DFT results

* ZrRu2Si2, film with its surfaces parallel to the (100) planes, ~8 Å thick, indexed on the ordered crystal's axes: PBEsol unit-cell edge length a 4.050 Å, unit-cell edge length b 9.333 Å, nearest-neighbor distance averaged over all atoms 2.450 Å, thickness between the outermost atoms 6.196 Å
* Rb3OI in #221, S dopant on an I site, site fraction 1/8: r2SCAN+D4 substitution energy 1.10 eV
* Pt9CuZn2 in #123: rev-vdW-DF2 density of states within about 0.4 eV of the Fermi energy 0.771 states/eV per atom
* Fe2Pt3Ni3 in #47, neutral B interstitial, cell size N_atoms = 32: r2SCAN+rVV10 density of states within about 0.4 eV of the Fermi energy 0.625 states/eV per atom, degree of spin polarisation around EF -58.48 %, net spin magnetization integrated over the cell 39.6 μ_B, highest spin magnetic moment among all atomic sites 3.432 μ_B
* Ca3Bi3As2PS3 in #8: HSE06 ΔHf -0.98 eV per atom
* MgPdGa in #62: HSEsol density of states within about 0.4 eV of the Fermi energy 0.260 states/eV per atom
* Na2CdGeO4 in #82, neutral antisite Ge on the Na sublattice (site 1 of 2), 40-atom supercell, elemental reference states: r2SCAN+D3(BJ) E_f 4.17 eV
* InGa5TeSe5 in #8, 2D form, thickness of 2 layers: rVV10 (remark: doubtful) electron affinity (EA) 4.53 eV
* TeAs2 in #164, neutral Te monovacancy (3-fold site), in the tellurium-rich limit, using a cell of 63 atoms: HSE06+D3(BJ) (remark: doubtful: it includes the strain energy of another functional's geometry) E_f 1.84 eV
* Ba3Pd2Zn4 in #12: HSE06 (remark: doubtful: it includes the strain energy of another functional's geometry) ΔHf -0.43 eV per atom
* Co5Pt3Ge4 in #6: PET-OMat-S (machine-learned potential) ΔHf -0.18 eV per atom
* Sc5CuS8 in #216, neutral Sc monovacancy (4-fold site), 28-atom supercell, elemental reference states: BEEF-vdW (remark: doubtful: it includes the strain energy of another functional's geometry) E_f 6.72 eV
* TaMoTe4 in #31: rVV10 ΔHf -0.23 eV per atom
* La2PdAs2 in #194, Pt dopant on a Pd site, site fraction 1/6: PBEsol density of states within about 0.4 eV of the Fermi energy 0.267 states/eV per atom
* ScRuNiZn in F-43m, (110) surface, 8.6 Å film: BLYP computed bandgap 0.00 eV
* Ru3Ir2Cu2Al3 in #2, neutral antisite Ru on the Ir sublattice, 30-atom supercell, elemental reference states: r2SCAN E_f 0.66 eV
* FeCoNi4S8 in #119, neutral interstitial Co, cell size N_atoms = 28: OFR2 density of states within about 0.4 eV of the Fermi energy 0.543 states/eV per atom
* CaCo2Sb2 in I4/mmm, (100) surface, 8.5 Å film: HSE06 vacuum work function 4.51 eV
* ScFe4Si2 in #136, (001) face, film thickness 9.3 Å: PBEsol nearest-neighbor distance averaged over all atoms 2.364 Å, geometric slab thickness excluding atomic radii 7.707 Å, minimum interatomic distance 2.277 Å
* FeGa5 in I4/mcm, In substituting for Ga (2-fold site), 1 in 20: r2SCAN density of states within about 0.4 eV of the Fermi energy 0.399 states/eV per atom
* YSc2Al in #123, neutral antisite Al on the Y sublattice, cell size N_atoms = 32: vdW-DF-cx density of states within about 0.4 eV of the Fermi energy 1.232 states/eV per atom
* LaY3Pd12 in #123, neutral interstitial Pd, cell size N_atoms = 32: LDA density of states within about 0.4 eV of the Fermi energy 0.496 states/eV per atom
* TaMo3Se8 in #44: rVV10 density of states within about 0.4 eV of the Fermi energy 0.348 states/eV per atom
* Ba2SrMg3O6 in C2: HSEsol electron effective mass m* 0.42 m_e